PtNi5 in Pmmm, (110) surface, 4.2 Å thick
functional: DFT-PBE
work function Φ: 5.1 eV

Al4P3As in Cm, (010) surface, 7.8 Å thick
functional: PBE+D3(BJ)
EA: 4.2 eV

GaIn3Sb3As in Aem2
functional: DFT-PBEsol
enthalpy of formation: -0.1 eV per atom

Bi3SbSe3Te3, Br substitutional on Se (next to 3 Bi) in a sheet, 1-in-6 replacement
functional: DFT-PBE
remark: doubtful
total spin moment ms of the cell: 0.478 μ_B
maximum local spin moment: 0.027 μ_B

BiIn2GaO6 in R3, neutral vacancy on the In sublattice (site 1 of 2), 30-site supercell
functional: DFT-PBE
mean radial displacement of the defect's first coordination shell (positive outward): 0.192 angstrom
displacement d_max of the most displaced host atom: 0.585 angstrom

Ag4In in P-6m2
functional: DFT (r2SCAN)
density of states within about 0.4 eV of the Fermi energy: 0.240 states/eV per atom

Ni2InSb in Pmn21, (100) surface, 7.6 Å film
functional: RPBE
work function Φ: 4.1 eV

InGa2Sb3 in P3m1
functional: DFT-PBEsol
remark: doubtful
elastic stiffness constant C44: 23.03 GPa
VRH Poisson's ratio: 0.293
empirically predicted hardness HV: 3.473 GPa
polycrystalline longitudinal sound velocity: 3.743 km/s
polycrystalline transverse sound velocity: 2.025 km/s
elastic Debye temperature θD: 215.2 K

orthorhombic BaI2
functional: DFT-PBE
calculated bandgap: 3.5 eV

CaCuP in P63/mmc, Cd substitutional on Cu, 1-in-8 replacement
functional: PET-OMAD-S (machine-learned potential)
ΔE_sub: 0.9 eV

MgCdCl4, two-dimensional crystal
functional: DFT-PBEsol
unit cell dimension a: 6.417 angstrom
unit-cell parameter b: 7.444 angstrom
thickness between the outermost atoms: 2.848 angstrom

CsCl-type RuSi in Pm-3m, Al substitutional on Si, 1-in-16 replacement
functional: DFT-PBEsol
density of states within about 0.4 eV of the Fermi energy: 0.143 states/eV per atom

ZnCd3O4 in Pm-3m
functional: DFT (r2SCAN)
bulk modulus K: 156 GPa

quartz-type GeO2
functional: DFT-PBE
unit cell dimension a: 5.086 angstrom
c-axis lattice parameter: 5.787 angstrom
measured: a = 4.987, c = 5.652 Å (α-quartz type, 299 K)

PdNi in R-3m
functional: DFT (r2SCAN)
density of states within about 0.4 eV of the Fermi energy: 1.125 states/eV per atom
spin polarization ratio near the Fermi energy: -64.94 %
maximum local spin moment: 0.906 μ_B

TaVS5 in Pmm2, two-dimensional crystal, 2-layer slab
functional: PBE+D3(BJ)
density of states within about 0.2 eV of the Fermi energy: 0.261 states/eV per atom